First-principles data

## Ti3ZrHf2N6 (C2/m, No. 12)
HISS results
theoretical band gap: 0.00 eV

## Rh (P63/mmc)
r²SCAN results
mean Fermi velocity: 4.302 10⁵ m/s

## D019 WIr3 (P63/mmc)
GGA-PBEsol results
remark: without LO-TO splitting
highest zone-center phonon: 201 cm-1

## Ba2IrZnN (P4/mmm), +2% uniaxial strain along [110]
r²SCAN results
lattice constant a: 5.826 Å
lattice constant c: 3.766 Å
density: 7.098 g/cm³
mean distance to the nearest neighbour: 2.612 Å
shortest distance from Ba to its first shell of neighbours: 2.913 Å
longest distance from Ba to its first shell of neighbours: 2.913 Å

## K2HgSe (Fm-3m)
SevenNet-0 (machine-learned potential) results
remark: without LO-TO splitting
highest zone-center phonon: 111 cm-1

## Zn3PbSe3Te (P3m1, No. 156), using the CdZn3Se3Te cell parameters
PET-OMat-S (machine-learned potential) results
remark: without LO-TO splitting
highest zone-center phonon: 219 cm-1

## CuO (F-43m, No. 216), +1.2% uniaxial deformation along [110]
LDA results
density of states within about 0.2 eV of the Fermi level: 1.115 states/eV per atom
mean Fermi velocity: 2.928 10⁵ m/s
energy relative to the unstrained cell: 0.224 meV/atom
uniaxial stress, positive in tension: 0.627 GPa

## Ru2ZrSi (Fm-3m, No. 225), P = 6 GPa
GGA-PBEsol results
lowest optical phonon at the zone centre (negative if imaginary): 231.6 cm⁻¹
mean lattice thermal conductivity at 300 K: 17.93 W/(m K)
mean lattice thermal conductivity at 300 K with a single isotope of each element: 20.24 W/(m K)

## CaBa3S4 (Cmmm, No. 65)
vdW-DF-C09 results
hole mass (harmonic mean over directions): 0.506 m_e

## SnPb4S3Se2 (Imm2, No. 44)
GGA-PBEsol results
formation energy: -0.52 eV/atom

## MgAs2P2 (P2_1/c, No. 14)
PBEsol+D3 results
formation energy: -0.22 eV/atom

## TiRu3C (Pm-3m), on the lattice of ZrRu3C
r²SCAN results
resistivity at 300 K: 25.0 μΩ cm

## GaAl3P3As (Pmm2, No. 25)
r2SCAN+D3(BJ)-ATM results
volume: 20.8 Å³/atom

## Cu3Sc2AlO6 (C2/m)
GGA-PBEsol results
shear modulus (Hill average): 54.98 GPa
Young's modulus (Hill average): 147.7 GPa
highest zone-centre vibration of the computed cell: 711.4 cm⁻¹
energy of mixing from CuAlO2 and CuScO2 in the R-3m structure: 28.39 meV/atom
Poisson's ratio (Hill average): 0.343
longitudinal speed of sound in a polycrystal: 6.944 km/s

## cubic MnZrF6 (Fm-3m), -0.5% biaxial strain in the (001) plane
r²SCAN results
volume: 17.3 Å³/atom

## Ga2Au2Se3S (Pm, No. 6)
r²SCAN results
theoretical smallest direct gap: 1.427 eV